Calculated properties

ωB97M-V//ωB97X-D3(BJ) run on gas-phase dissociative electron attachment e⁻ + BMe2(NH3) → BMe(NH3) + CH3⁻ (remark: not checked against measurements) finished: thermodynamic energy threshold E_thr at 0 K = 3.54 eV
r2SCAN-D4//ωB97X-D3(BJ) run on gas-phase electron-impact dissociative ionization CrO2(NH2)2 + e⁻ → NH2⁺ + CrO2(NH2) + 2e⁻ (remark: not checked against measurements; the double hybrid and the other functionals disagree; a structure keeps a stray imaginary mode) finished: thermodynamic energy threshold E_thr at 0 K = 13.99 eV
PBE0-D3(BJ)//ωB97X-D3(BJ) run on gas-phase dissociative ionization e⁻ + BH2Me → BH2 + CH3⁺ + 2 e⁻ (remark: not checked against measurements) finished: thermodynamic energy threshold E_thr at 0 K = 14.41 eV
B2GP-PLYP-D3(BJ)//ωB97X-D3(BJ) run on electron-impact ion-pair formation from gas-phase BH2Br giving BHBr⁺ and H⁻ (remark: not checked against measurements) finished: thermodynamic energy threshold E_thr at 0 K = 11.27 eV
PBE0-D3(BJ)//ωB97X-D3(BJ) run on dissociative (e,2e) reaction of gas-phase NbFCl leading to neutral NbF and the Cl⁺ ion (remark: not checked against measurements) finished: thermodynamic energy threshold E_thr at 0 K = 18.02 eV
PBE0-D3(BJ)//ωB97X-D3(BJ) run on gas-phase dissociative ionization e⁻ + nPrOH → CH3CH2CHOH + H⁺ + 2 e⁻, parent molecule: 1-propanol finished: thermodynamic energy threshold E_thr at 0 K = 17.47 eV
B2GP-PLYP-D3(BJ)//ωB97X-D3(BJ) run on electron-impact ion-pair formation from gas-phase CrCl4 giving CrCl3⁺ and Cl⁻ (remark: not checked against measurements; spin-contaminated) finished: thermodynamic energy threshold E_thr at 0 K = 9.14 eV
B2GP-PLYP-D3(BJ)//ωB97X-D3(BJ) run on the gas-phase dissociative ionization e⁻ + Ir(hfac)(cod) → Ir(cod)⁺ + hfac + 2 e⁻, cod: 1,5-cyclooctadiene, hfac: hexafluoroacetylacetonato (remark: not checked against measurements) finished: thermodynamic energy threshold E_thr at 0 K = 11.50 eV
B2GP-PLYP-D3(BJ)//ωB97X-D3(BJ) run on gas-phase dissociative ionization e⁻ + TiCp(OMe) → Ti(OMe)⁺ + Cp + 2 e⁻ (remark: not checked against measurements) finished: thermodynamic energy threshold E_thr at 0 K = 10.71 eV
ωB97M-V//ωB97X-D3(BJ) run on gas-phase ion-pair formation e⁻ + MoCl2(OMe) → MoCl(OMe)⁺ + Cl⁻ + e⁻ (remark: not checked against measurements) finished: thermodynamic energy threshold E_thr at 0 K = 8.09 eV
B2GP-PLYP-D3(BJ)//ωB97X-D3(BJ) run on gas-phase dissociative ionization e⁻ + nPrNH2 → C2H5 + CH2NH2⁺ + 2 e⁻, parent molecule: propylamine (remark: this method's mean absolute error is over its lab check's limit) finished: thermodynamic energy threshold E_thr at 0 K = 9.56 eV
CCSD(T)//ωB97X-D3(BJ) run on the gas-phase ion-pair formation e⁻ + ZrEtCl → ZrEt⁺ (rearranged) + Cl⁻ + e⁻ (remark: not checked against measurements; a ground state's spin is unsure) finished: thermodynamic energy threshold E_thr at 0 K = 7.62 eV
CCSD(T)//ωB97X-D3(BJ) run on gas-phase dissociative ionization e⁻ + Sc(OMe) → Sc⁺ + OCH3 + 2 e⁻ (remark: not checked against measurements; spin-contaminated) finished: thermodynamic energy threshold E_thr at 0 K = 11.32 eV
PBE0-D3(BJ)//ωB97X-D3(BJ) run on gas-phase ion-pair formation e⁻ + CH2tBu → tBu⁺ + CH2⁻ + e⁻, parent molecule: neopentyl radical (remark: not checked against measurements) finished: thermodynamic energy threshold E_thr at 0 K = 10.11 eV
r2SCAN-D4//ωB97X-D3(BJ) run on gas-phase dissociative electron attachment e⁻ + Sn(tBu)(NMe2)3 → Sn(NMe2)3⁻ + tBu (remark: not checked against measurements) finished: thermodynamic energy threshold E_thr at 0 K = -0.40 eV
r2SCAN-D4//ωB97X-D3(BJ) run on the gas-phase dissociative ionization e⁻ + GaF2(NH2) → GaF(NH2)⁺ + F + 2 e⁻ (remark: not checked against measurements) finished: thermodynamic energy threshold E_thr at 0 K = 13.30 eV
CCSD(T)//ωB97X-D3(BJ) run on gas-phase ion-pair formation e⁻ + SiHMeCl2 → SiMeCl2⁺ + H⁻ + e⁻ (remark: not checked against measurements) finished: thermodynamic energy threshold E_thr at 0 K = 10.49 eV
CCSD(T)//ωB97X-D3(BJ) run on gas-phase DI channel e⁻ + AsClBr2 → 2e⁻ + AsBr2⁺ + Cl (remark: not checked against measurements) finished: thermodynamic energy threshold E_thr at 0 K = 11.43 eV
r2SCAN-D4//ωB97X-D3(BJ) run on gas-phase dissociative ionization e⁻ + ZnEtBr → ZnBr + C2H5⁺ + 2 e⁻ (remark: not checked against measurements) finished: thermodynamic energy threshold E_thr at 0 K = 10.96 eV
PBE0-D3(BJ)//ωB97X-D3(BJ) run on electron-impact ion-pair formation of Te⁺ and S⁻ from gas-phase TeS (remark: not checked against measurements) finished: thermodynamic energy threshold E_thr at 0 K = 10.33 eV
r2SCAN-D4//ωB97X-D3(BJ) run on dissociative electron attachment to gas-phase H2Se yielding SeH⁻ + H (remark: not checked against measurements) finished: thermodynamic energy threshold E_thr at 0 K = 1.16 eV
r2SCAN-D4//ωB97X-D3(BJ) run on the gas-phase dissociative electron attachment e⁻ + 1,3-C4H6 → CH2CHCCH2 + H⁻, parent molecule: 1,3-butadiene (remark: not checked against measurements) finished: thermodynamic energy threshold E_thr at 0 K = 3.26 eV
ωB97M-V//ωB97X-D3(BJ) run on the gas-phase dissociative electron attachment e⁻ + GeH2Me → GeH2 + CH3⁻ (remark: not checked against measurements) finished: thermodynamic energy threshold E_thr at 0 K = 2.04 eV
CCSD(T)//ωB97X-D3(BJ) run on the gas-phase dissociative electron attachment e⁻ + GaH(OiPr) → GaH + OiPr⁻ (remark: not checked against measurements) finished: thermodynamic energy threshold E_thr at 0 K = 0.61 eV
PBE0-D3(BJ)//ωB97X-D3(BJ) run on gas-phase DI channel e⁻ + Ti(SiCl3)Cl3 → 2e⁻ + Ti(SiCl3)Cl2⁺ + Cl (remark: not checked against measurements; a ground state's spin is unsure) finished: thermodynamic energy threshold E_thr at 0 K = 11.62 eV
PBE0-D3(BJ)//ωB97X-D3(BJ) run on gas-phase dissociative electron attachment e⁻ + Zr(CF3)(OMe)3 → Zr(OMe)3 + CF3⁻ (remark: not checked against measurements) finished: thermodynamic energy threshold E_thr at 0 K = 1.58 eV
r2SCAN-D4//ωB97X-D3(BJ) run on gas-phase dissociative electron attachment e⁻ + Ta(NtBu)(OH)3 → Ta(OH)3⁻ + NtBu (remark: not checked against measurements) finished: thermodynamic energy threshold E_thr at 0 K = 5.89 eV
B2GP-PLYP-D3(BJ)//ωB97X-D3(BJ) run on electron-impact ion-pair formation from gas-phase AlBr3 giving AlBr2⁺ and Br⁻ (remark: not checked against measurements) finished: thermodynamic energy threshold E_thr at 0 K = 8.43 eV
ωB97M-V//ωB97X-D3(BJ) run on electron-attachment-induced cleavage of vapor-phase SeCl(NH2) into neutral Se(NH2) and the atomic chlorine anion (remark: not checked against measurements) finished: thermodynamic energy threshold E_thr at 0 K = -1.03 eV
CCSD(T)//ωB97X-D3(BJ) run on electron-impact ion-pair formation from gas-phase GeI2 giving GeI⁺ and I⁻ (remark: not checked against measurements) finished: thermodynamic energy threshold E_thr at 0 K = 6.84 eV
r2SCAN-D4//ωB97X-D3(BJ) run on the gas-phase dissociative electron attachment e⁻ + ScCl3(SMe2) → ScCl2(SMe2) + Cl⁻ (remark: not checked against measurements) finished: thermodynamic energy threshold E_thr at 0 K = 1.83 eV
B2GP-PLYP-D3(BJ)//ωB97X-D3(BJ) run on gas-phase dissociative electron attachment e⁻ + SnH2(NMe3) → SnH(NMe3)⁻ (as loosely held pieces) + H (remark: not checked against measurements) finished: thermodynamic energy threshold E_thr at 0 K = 2.36 eV